Calculated properties

| Formula | Space group | Case | Theory | Remark | Result |
|---|---|---|---|---|---|
| Na4In4AsP3 | P1 | - | HSE06 | - | formation enthalpy -0.40 eV/atom |
| Pd-Mg-In compound Pd$_{6}$MgIn | Cmmm, No. 65 | - | LDA | - | volume 14.9 Å³/atom |
| ordered CdS$_{0.6}$Se$_{0.4}$(100) | Immm, No. 71 | 7.7 Å film | PBEsol | - | E$_{vac}$ − E$_{CBM}$ 4.97 eV |
| PbGe$_{2}$Br$_{6}$ | R-3m, No. 166 | neutral interstitial Ge (Ge$_\text{i}$), 36-atom cell, from the pure elements | PET-OMAD-S (machine-learned potential) | doubtful: it includes the strain energy of another functional's geometry | E$_{form}$ 2.12 eV |
| Sc-Pd-Ga compound Sc$_{3}$PdGa$_{5}$ | P-62m, No. 189 | - | PET-MAD-S 1.6 (machine-learned potential) | - | formation enthalpy -0.78 eV/atom |
| La$_{2}$NiGaSi$_{2}$ (lanthanum nickel gallium silicide) | Imm2, No. 44 | (100) surface, 4.1 Å film | r2SCAN | - | DOS near E$_{F}$ (about ±0.2 eV) 0.755 states/eV per atom |
| β-MoB$_{2}$ | R-3m, No. 166 | Hf at the Mo position (Hf$_\text{Mo}$), 1 in 8 | r2SCAN+SOC | - | DOS near E$_{F}$ (about ±0.4 eV) 0.258 states/eV per atom |
| Pd$_{14}$SnSb (palladium tin antimonide) | P4/mmm, No. 123 | - | r2SCAN | - | lattice parameter a 5.727 angstrom; lattice parameter c 7.588 angstrom |
| Fe$_{2}$CoSi (iron cobalt silicide) | I4/mmm, No. 139 | - | PBEsol | - | Voigt-Reuss-Hill Poisson ratio ν$_{VRH}$ 0.374; longitudinal acoustic velocity (polycrystalline average) 6.578 km s⁻¹; polycrystalline shear wave velocity 2.952 km s⁻¹; Debye characteristic temperature from elastic data 452.9 K |
| La-Ru compound La$_{3}$Ru$_{2}$ | R-3c, No. 167 | neutral La monovacancy (V$_\text{La}$), 30-atom cell | r2SCAN | - | average outward breathing displacement of the defect's nearest neighbours -0.571 angstrom; largest atomic shift in the host crystal 1.350 angstrom |
| HfTaFe4 | F-43m | neutral Ta vacancy, 24-atom cell | LDA | doubtful | net spin magnetic moment per cell 24.84 μB |
| Zr-Co-In compound Zr$_{3}$Co$_{8}$In | P3m1, No. 156 | Fe at the Co position (Fe$_\text{Co}$) (site 2 of 4), 1 in 24 | N12 | doubtful: it includes the strain energy of another functional's geometry | energy of substitution 0.23 eV |